r²SCAN run on tetragonal ZrMnRu2 (P4/mmm), 99Ru Mössbauer spectrum finished: Ru IS vs. Ru metal = -0.14 mm/s, Mössbauer quadrupole coupling of ruthenium = -0.38 mm/s, ruthenium electric field gradient (Vzz) = -4.89 ×10²¹ V/m², Ru quadrupolar asymmetry parameter ηQ = 0.28
r²SCAN run on orthorhombic AgCuSe (copper silver selenide) (Cmcm) finished: electron effective mass along [010] = 0.18 mₑ, electron mass parallel to the a-axis = 0.52 mₑ, me* along c = 0.53 mₑ
r²SCAN run on monoclinic NaVSe2F2 (P2_1) finished: magnitude of the V quadrupole coupling constant = 2.95 MHz, highest V NQR frequency = 0.582 MHz
r²SCAN run on monoclinic Pd8Si2Bi (C2/m) finished: occupation n_4d per Pd atom = 9.3, occupied Pd 4d band centre relative to EF = -3.13 eV, occupation n_3p per Si atom = 2.6, occupied Si 3p band centre relative to EF = -4.70 eV, occupation n_6s per Bi atom = 1.7, occupied Bi 6s band centre relative to EF = -11.42 eV
r²SCAN+rVV10 run on monoclinic BaGa2Cl8 (P2/c) finished: occupation n_5p per Ba atom = 6.0, band center ε_5p − E_VBM of occupied Ba states = -10.53 eV, occupation n_4s per Ga atom = 0.8, band center ε_4s − E_VBM of occupied Ga states = -7.51 eV, occupation n_4p per Ga atom = 1.5, occupation n_3p per Cl atom = 5.5
r²SCAN run on orthorhombic Nb3Cl7 (Cmce) finished: heat of formation = -1.5 eV/atom
r²SCAN run on rhombohedral CeLu3Ru3 (R3m) finished: resistivity–mean free path product along the worst axis = 24.2 ×10⁻¹⁶ Ω m²
r²SCAN run on orthorhombic Y2Rh3Ge5 (Ibam) finished: average QTAIM atomic volume of Y = 15.5 Å³, average QTAIM atomic volume of Rh = 19.7 Å³, average QTAIM atomic volume of Ge = 17.4 Å³
r²SCAN run on NbCoIrAl (F-43m) finished: optical absorption per unit volume of a small spherical particle in water between 400 and 700 nm = 5.8 μm²/μm³, optical absorption per unit volume of a small spherical particle in water between 700 and 1350 nm = 1.3 μm²/μm³
r²SCAN run on Sr3Nb2O8 (R-3m) finished: average partial charge on strontium by Bader partitioning = 1.66 e, average partial charge on niobium by Bader partitioning = 2.65 e, average partial charge on oxygen by Bader partitioning = -1.29 e
r²SCAN run on tetragonal Ag2SnBi (P4/mmm) finished: interband contribution to ε2 at 3 eV = 14, interband contribution to ε2 at 5 eV = 3.9
r²SCAN run on cubic Mo6RuGa (Pm-3) finished: shortest Mo–Mo distance = 2.46 Å, minimum Mo–Ga interatomic distance = 2.77 Å, minimum Mo–Ru interatomic distance = 2.77 Å
r²SCAN run on Sc4Bi2AsSe (P2/m) finished: resistivity–mean free path product along the worst axis = 28.7 ×10⁻¹⁶ Ω m²
r²SCAN run on C15 LaOs2 (Fd-3m) finished: unscreened intraband plasma energy = 4.20 eV, lowest plasmon frequency = 13.32 eV, localized surface plasmon resonance quality factor −ε1/ε2 at 633 nm = 0.63, solar absorptance αs (opaque) = 32 %, light transmittance τv of a 10 nm layer = 17 %, average interband ε₂ between 800 and 2500 nm = 61
r²SCAN run on monoclinic Pd2ZnSi2 (C2/m) finished: average interband ε₂ between 800 and 2500 nm = 14
r²SCAN+rVV10 run on monoclinic Co3RhSe8 (C2/m) finished: average QTAIM atomic volume of Co = 10.2 Å³, average QTAIM atomic volume of Rh = 15.0 Å³, average QTAIM atomic volume of Se = 21.6 Å³
r²SCAN run on Ca2FeIr3Si4 (P-4m2) finished: theoretical band gap with SOC = 0.00 eV
r²SCAN+rVV10 run on monoclinic Tl2PoCl6 (P2_1/c) finished: average partial charge on thallium by Bader partitioning = 0.79 e, average partial charge on polonium by Bader partitioning = 1.99 e, average partial charge on chlorine by Bader partitioning = -0.60 e
r²SCAN run on rhombohedral Sc4CoCu2Al (R-3m) finished: net magnetization = 0.001 T, spin polarisation at the Fermi level = -14 %
r²SCAN run on monoclinic SrAg2Sn2 (C2/m) finished: average QTAIM atomic volume of Sr = 21.1 Å³, average QTAIM atomic volume of Ag = 24.0 Å³, average QTAIM atomic volume of Sn = 29.7 Å³
r²SCAN run on trigonal Li2HfN2 (P-3m1) finished: atomisation energy per atom including spin-orbit effects = 5.11 eV/atom
r²SCAN run on hexagonal Ca3CuAl3Ge2 (P-62m) finished: CIE 1976 lightness = 80, a* = 0.00, color parameter b* = 3, CIE 1976 a,b chroma = 3
r²SCAN+rVV10 run on C16H10N4O2 (P-1) finished: E_above_hull = 279 meV per atom, cohesive energy per atom = 5.40 eV/atom, theoretical density = 1.54 g cm⁻³
r²SCAN+U run on cubic K2NpHfO6 (Fm-3m) finished: average partial charge on potassium by Bader partitioning = 0.85 e, average partial charge on neptunium by Bader partitioning = 2.86 e, average partial charge on hafnium by Bader partitioning = 2.72 e, average partial charge on oxygen by Bader partitioning = -1.21 e